DFT results

* ZrTi2Ni9 (R-3m): HSE06+SOC intrinsic electrical conductivity divided by the relaxation time at room temperature 120 ×10¹⁸ per Ω m s, intrinsic electrical conductivity divided by the relaxation time at 600 K 130 ×10¹⁸ per Ω m s, intrinsic electrical conductivity divided by the relaxation time at 900 K 130 ×10¹⁸ per Ω m s